Computed values

At the r²SCAN+rVV10 shifted to the HSE06 gap level, PtO2 (Cmce) shows a n_∞ of 2.60, an electronic contribution to the dielectric constant of 6.79, an index of refraction at 589 nm of 2.74, a long-wavelength Δn of 0.651, a birefringence (λ = 589 nm) of 0.741 and an Abbe number of 15. At the r²SCAN shifted to the HSE06 gap level, K₃Sb(NO₃)₃F₃ (Cmc2₁, #36) shows a n_∞ of 1.58, an electronic contribution to the dielectric constant of 2.50, an index of refraction at 589 nm of 1.60, a long-wavelength Δn of 0.093, a birefringence (λ = 589 nm) of 0.099 and an Abbe number of 42. According to r²SCAN+rVV10 shifted to the HSE06 gap, C₁₂H₁₃B₂N (P-1, #2) has a n_∞ of 1.90, an electronic contribution to the dielectric constant of 3.61, an index of refraction at 589 nm of 1.99, a long-wavelength Δn of 0.508, a birefringence (λ = 589 nm) of 0.627 and an Abbe number of 11. At the r²SCAN+U shifted to the HSE06 gap level, V₃O₅F (P-1, #2) shows a n_∞ of 2.67, an electronic contribution to the dielectric constant of 7.11, an index of refraction at 589 nm of 3.65, a long-wavelength Δn of 0.449, a birefringence (λ = 589 nm) of 1.522 and an absorption threshold for vertical transitions at α = 1 μm⁻¹ of 1.82 eV.